Calculated properties

When the band of the antisymmetric stretch of H bonded to two B (the lower in wavenumber of 2 such; one mode per cell) at the reacting site after the step Si-H* + B2H6 → Si-B2H5* + H2 on Si(100)-(2×1) with the dangling bond of each dimer atom saturated by H (1.2 nm² surface cell) is calculated with DFT (PBEsol) (remark: not checked against measurements; the product may have lower forms), the out-of-plane IR intensity per cell is 36 km/mol.
We ran DFT (PBEsol) on the band of the torsion of OH bonded to Si (mixed with the motion of the slab's own bonds; skeletal bend at Si bonded to four O; one mode per cell) at the reacting site before the step O-H* + (O)2Hf(C5H5)(NMe2)* → (O)3Hf(C5H5)* + HNMe2 (earlier: HfCp(NMe2)3 binds at O-H and loses NMe2 as HNMe2, then the grafted group loses NMe2 as HNMe2 to another O-H) on amorphous SiO2 surface with 4.1 OH groups per nm² (1.5 nm² surface cell) (remark: not checked against measurements; one small patch, and a learned potential made the glass; less sure, as it couples to atoms that were held; rough, from few k-points) and found that its in-plane infrared intensity I_x + I_y per cell is 180 km/mol.
When the band of the rock of CH3 bonded to three Mo (mixed with the symmetric Mo-C stretch of CH3 bonded to three Mo; the lower in wavenumber of 2 such; one mode per cell) at the reacting site after the step GaMe3 → GaMe2* + Me* on uncovered (110) face of molybdenum (1.1 nm² surface cell) is calculated with rev-vdW-DF2 (remark: not checked against measurements; the product may have lower forms), the out-of-plane IR intensity per cell is 0.1 km/mol.
When the band of the N-H stretch of hydrogen-bonded NH2 bonded to Hf and Si (the higher in wavenumber of 2 such; one mode per cell) at the reacting site after the step N-HfCl3* + NH3 → N-HfCl2(NH2)* + HCl (earlier: HfCl4 binds at N-H and loses Cl as HCl) on β-Si3N4(0001) with 6.0 NH2 and 6.0 NH per nm² (1.5 nm² cell) is calculated with DFT (PBEsol) (remark: not checked against measurements; the product may have lower forms), the out-of-plane IR intensity per cell is 40 km/mol.
We ran rev-vdW-DF2 on the band of the bend of OH bonded to two Zn (the higher in wavenumber of 2 such; one mode per cell) at the reacting site after the step O-H* + Si(OEt)4 → O-Si(OEt)3* + EtOH on amorphous InGaZnO4 surface with 6.9 OH groups per nm² (1.2 nm² surface cell) (remark: not checked against measurements; one small patch, and a learned potential made the glass; the product may have lower forms) and found that its out-of-plane IR intensity per cell is 0.4 km/mol.
When the band of the umbrella of CH3 bonded to O (one mode per cell) at the reacting site before the step OMe* + H* → MeOH (earlier: MeOH dissociates at a bond to H) on uncovered (111) face of iridium (1.0 nm² surface cell) is calculated with DFT (PBEsol) (remark: not checked against measurements), the out-of-plane IR intensity per cell is 0.2 km/mol.
We ran rev-vdW-DF2 on the band of the rock of CH3 bonded to N (mixed with the antisymmetric N-C stretch of CH3 bonded to N; the 2nd highest in wavenumber of 3 such; 6 modes per cell) at the reacting site after the step Ti(NMe2)4 → Ti(NMe2)3* + NMe2* on uncovered (0001) face of ruthenium (1.0 nm² surface cell) (remark: not checked against measurements; the product may have lower forms) and found that its out-of-plane IR intensity per cell is 0.4 km/mol.
When the band of the antisymmetric Al-C stretch of CH3 bonded to Al (mixed with the rock of CH3 bonded to Al; the higher in wavenumber of 2 such; 2 modes per cell) at the reacting site after the step O-SiMe3* + Al2Me6 → O-Al2Me5* + SiMe4 (earlier: SiMe3(NMe2) binds at O-H and loses NMe2 as HNMe2) on hydroxylated α-Al2O3(0001) (15.3 bridging OH/nm²) (1.4 nm² surface cell) is calculated with DFT (PBEsol) (remark: not checked against measurements; the product may have lower forms; rough, from few k-points), the in-plane infrared intensity I_x + I_y per cell is 56 km/mol.
When the band of the symmetric C-H stretch of CH3 bonded to C (2 modes per cell) at the reacting site after the step O-H* + GaEt3 → O-GaEt2* + C2H6 on (-111) facet of monoclinic HfO2 hydroxylated to 2.3 terminal and 2.3 bridging OH sites per nm² (1.3 nm² surface cell) is calculated with DFT (PBEsol) (remark: not checked against measurements; the product may have lower forms), the out-of-plane IR intensity per cell is 26 km/mol.
We ran rev-vdW-DF2 on the band of the rock of NH2 bonded to Al (2 modes per cell) at the reacting site before the step N-H* + Hf(NEtMe)4 → N-Hf(NEtMe)3* + HNEtMe on AlN(10-10), with one NH2 on each top Al and one H on each top N (0.9 nm² cell) (remark: not checked against measurements; less sure, as it couples to atoms that were held) and found that its out-of-plane IR intensity per cell is 0.2 km/mol.
When the band of the symmetric C-H stretch of CH3 bonded to Al (one mode per cell) at the reacting site after the step AlMe3 → AlMe2* + Me* on bare Rh(111) (1.0 nm² cell) is calculated with r2SCAN+rVV10 (remark: not checked against measurements; the product may have lower forms), the out-of-plane IR intensity per cell is 5.7 km/mol.